First-principles data

| Formula | Functional | Remark | Areal carrier density [10¹²/cm²] | avg. barrier height [eV] | Buckling height of the least buckled nitride plane [Å] | Depth of the 2DEG [Å] | sub-band separation [eV] |
|---|---|---|---|---|---|---|---|
| TaC/(AlN)_8/GaN stack at +0% strain with In in atomic layer 6 of the channel | PBE | planes in order from the GaN | 8.37 | 2.05 | 0.58 | 12.4 | 0.775 |
| Hf on nitride planes Al·Al·Al·Al·Al·Al·Al·Al on GaN at −1% strain, In in channel plane 2 | LDA | planes in order from the GaN | 37.0 | 1.49 | 0.56 | 3.38 | 0.989 |
| HfN on nitride planes Al·Ga·Al·Ga·Al·Ga on GaN at +0% strain, In in channel plane 5 | PBE | planes in order from the GaN | 16.8 | 0.754 | 0.58 | 9.83 | 0.733 |
| AlN/GaN gated with NbN (strain = −2%, barrier thickness = 11 ML, In in channel layer no. 3) | PBE | planes in order from the GaN | 29.1 | 1.79 | 0.60 | 5.90 | 1.15 |